{"compound": "amorphous InGaZnO_x (In/Ga/Zn molar ratio 5/1/6)", "system": "In atom (bonded to 7 O at 2.20 to 2.52 Å), defect-free, quenched sample 7", "method": "LAK on r2SCAN geometries", "remark": "such values missed their lab check, which had only other elements; a learned potential made the glass", "indium-115 quadrupolar coupling C_Q [MHz]": 136}
{"compound": "a-In-Zn-O (cation ratio In:Zn = 5:1)", "system": "In atom (bonded to 5 O at 2.07 to 2.22 Å), defect-free, quenched sample 4", "method": "r2SCAN with semicore states", "remark": "such values missed their lab check, which had only other elements; a learned potential made the glass; the sign means little, as η is near 1", "indium-115 quadrupolar coupling C_Q [MHz]": -209}
{"compound": "amorphous InGaZnO_x (In/Ga/Zn molar ratio 4/1/1)", "system": "In atom (bonded to 4 O; to 5 O without the defect; 2.69 Å from the defect) at an O vacancy (charge +2; the missing O was bonded to 4 In; nearest metals In at 2.2 Å, In at 2.4 Å, In at 2.5 Å, In at 2.7 Å and In at 3.6 Å)", "method": "LAK on r2SCAN geometries", "remark": "such values missed their lab check, which had only other elements; a learned potential made the glass", "indium-115 quadrupolar coupling C_Q [MHz]": 325}
{"compound": "amorphous InGaZnO_x (In/Ga/Zn molar ratio 3/2/1)", "system": "In atom (bonded to 5 O; 3.82 Å from the defect) at an O vacancy holding one H (charge +1; as H on metal; the missing O was bonded to 2 In and 1 Ga; nearest metals Ga at 1.8 Å, In at 2.2 Å, In at 2.3 Å, In at 3.6 Å and Ga at 3.7 Å)", "method": "HSE06 on r2SCAN geometries", "remark": "such values missed their lab check, which had only other elements; a learned potential made the glass", "indium-115 quadrupolar coupling C_Q [MHz]": 270}
{"compound": "a-In2O3", "system": "In atom (bonded to 6 O; 3.72 Å from the defect) at an O vacancy with one H 2.6 Å away (charge -1; as H on metal; the missing O was bonded to 4 In; the metals nearest to the vacant site are In at 1.8 Å, In at 2.1 Å, In at 2.3 Å, In at 3.0 Å and In at 3.9 Å)", "method": "HSE06 on r2SCAN geometries", "remark": "such values missed their lab check, which had only other elements; a learned potential made the glass; it may ionize in a larger cell; metals trap two of the electrons, and in HSE06 such forms are almost never as stable as charge +1", "indium-115 quadrupolar coupling C_Q [MHz]": 213}
{"compound": "amorphous In-Ga oxide (In:Ga = 2:1)", "system": "In atom (bonded to 6 O; 3.72 Å from the defect) at an O vacancy holding one H (charge +1; as H on metal; the missing O was bonded to 2 In and 1 Ga; nearest metals Ga at 1.9 Å, In at 2.1 Å, In at 2.7 Å, In at 3.3 Å and In at 3.5 Å)", "method": "LAK on r2SCAN geometries", "remark": "such values missed their lab check, which had only other elements; a learned potential made the glass", "indium-115 quadrupolar coupling C_Q [MHz]": 407}
{"compound": "amorphous InGaZnO_x (In/Ga/Zn molar ratio 1/3/2)", "system": "In atom (bonded to 6 O at 2.07 to 2.34 Å), defect-free, quenched sample 6", "method": "r2SCAN with semicore states", "remark": "such values missed their lab check, which had only other elements; a learned potential made the glass", "indium-115 quadrupolar coupling C_Q [MHz]": 187}
{"compound": "a-InGaZnO4 (cooling rate 3 K/ps)", "system": "In atom (with a share of the trapped electrons; neighbours O at 2.07, 2.14, 2.20, 2.28 and 2.43 Å; nearest metal In at 2.85 Å; 1.89 Å from the defect) at an O vacancy with one H 2.9 Å away (charge -1; as H on metal; the missing O was bonded to 3 In; the metals nearest to the vacant site are In at 1.9 Å, In at 1.9 Å, In at 2.0 Å, Zn at 2.9 Å and Ga at 3.5 Å)", "method": "r²SCAN", "remark": "such values missed their lab check, which had only other elements; a learned potential made the glass; metals trap two of the electrons, and in HSE06 such forms are almost never as stable as charge +1; includes a lasting rearrangement of the glass; the sign means little, as η is near 1", "indium-115 quadrupolar coupling C_Q [MHz]": 119, "quadrupole asymmetry parameter η": 0.93}
{"compound": "amorphous InGaZnO_x (In/Ga/Zn molar ratio 10/1/1)", "system": "In atom (bonded to 5 O; to 6 O without the defect; 2.88 Å from the defect) at an O vacancy (charge +2; the missing O was bonded to 3 In and 1 Ga; nearest metals Ga at 2.0 Å, In at 2.3 Å, In at 2.4 Å, In at 2.9 Å and In at 3.5 Å)", "method": "LAK on r2SCAN geometries", "remark": "such values missed their lab check, which had only other elements; a learned potential made the glass; includes a lasting rearrangement of the glass", "indium-115 quadrupolar coupling C_Q [MHz]": 345}
{"compound": "amorphous InGaZnO_x (In/Ga/Zn molar ratio 2/3/1)", "system": "In atom (bonded to 5 O; 3.85 Å from the defect) at an O vacancy (charge +2; the missing O was bonded to 1 In, 2 Ga and 1 Zn; nearest metals In at 2.0 Å, Ga at 2.0 Å, Zn at 2.2 Å, Ga at 2.4 Å and Ga at 3.4 Å)", "method": "LAK on r2SCAN geometries", "remark": "such values missed their lab check, which had only other elements; a learned potential made the glass; includes a lasting rearrangement of the glass", "indium-115 quadrupolar coupling C_Q [MHz]": 215}
{"compound": "a-In-Zn-O (cation ratio In:Zn = 2:1)", "system": "In atom (neighbours O at 2.01, 2.10, 2.11 and 2.13 Å; nearest metal In at 3.19 Å; 2.47 Å from the defect) at an O vacancy (charge +2; the missing O was bonded to 4 In; nearest metals In at 2.3 Å, In at 2.4 Å, In at 2.5 Å, In at 2.8 Å and Zn at 3.4 Å)", "method": "HSE06 on r2SCAN geometries", "remark": "such values missed their lab check, which had only other elements; a learned potential made the glass", "indium-115 quadrupolar coupling C_Q [MHz]": -244, "quadrupole asymmetry parameter η": 0.88}
{"compound": "amorphous InGaZnO_x (In/Ga/Zn molar ratio 2/1/2)", "system": "In atom (bonded to 6 O; 3.77 Å from the defect) at an O vacancy (charge 0; the missing O was bonded to 2 Ga and 1 Zn; nearest metals Ga at 1.3 Å, Zn at 1.9 Å, Ga at 2.7 Å, Zn at 2.8 Å and In at 3.4 Å)", "method": "LAK on r2SCAN geometries", "remark": "such values missed their lab check, which had only other elements; a learned potential made the glass; includes a lasting rearrangement of the glass", "indium-115 quadrupolar coupling C_Q [MHz]": -93}